First-principles data

Nb2Ir2SnSi [Pm]
functional: r²SCAN
calculated least direct gap with spin-orbit coupling: 0.96 eV

monoclinic C7H8Cl2Pt [C2/c]
functional: r²SCAN+rVV10
calculated least direct gap with spin-orbit coupling: 3.26 eV

AgAuF4 [Immm]
functional: r²SCAN+rVV10
calculated least direct gap with spin-orbit coupling: 1.98 eV

Ra2B2O5 [P-1]
functional: r²SCAN
calculated least direct gap with spin-orbit coupling: 4.25 eV

tetragonal Tl2ZrCl5F [I4mm]
functional: r²SCAN+rVV10
calculated least direct gap with spin-orbit coupling: 3.72 eV

AgHgAlF6 [P-31c]
functional: r²SCAN
calculated least direct gap with spin-orbit coupling: 1.27 eV

triclinic C8H20Cl2N2O3Pt [P-1]
functional: r²SCAN+rVV10
calculated least direct gap with spin-orbit coupling: 2.82 eV

NaTlGeCl4 [P21/m]
functional: r²SCAN+rVV10
calculated least direct gap with spin-orbit coupling: 3.49 eV